DFT results

Crystal & Symmetry & Case & expt. & Functional & Remark & Result \\
\hline
ZnTe & F-43m & (100) surface, ending in half a plane of Zn over Te, from the bulk band edges & ZnTe (cubic, F-43m): electron affinity 3.53 eV (298 K) & r²SCAN+rVV10 & - & electron affinity 3.31 eV \\
CaFe2O4-type BaDy$_2$S$_4$ (100) & - & Ba termination above S, from the bulk band edges & - & DFT-HSE06 & 4f levels left out & ionization energy 4.83 eV \\
As$_2$Te$_3$O$_{11}$ (010) & P$\bar{1}$ & O (out of AsTeO) termination above O, O, AsTe (out of AsTeO) and O & - & r²SCAN+rVV10 & - & outer atoms move out from slab middle (O) -0.74 Å \\
SrFeP & P4/nmm & - & - & r²SCAN+rVV10 & - & layer spacing in the crystal 9.16 Å; shortest contact between layers 4.55 Å \\